Calculated properties

| compound | case | functional | remark | E_B(Al 2p3/2) − E_B(substrate Al 2p3/2) [eV] |
|---|---|---|---|---|
| bare a-Al₂O₃ | surface Al atom (bonded to 3 O, and to F of the adsorbate; 0.6 Å below the adsorbate-free surface's top heavy atom) beside reacted HF (split into F (on Al) and H (on O)), surface coverage 0.90 nm⁻² | PBEsol ΔSCF on r2SCAN+rVV10 geometries | its lab check passed, but had no case like this; one small patch, and a learned potential made the glass; other products may be lower | 0.49 |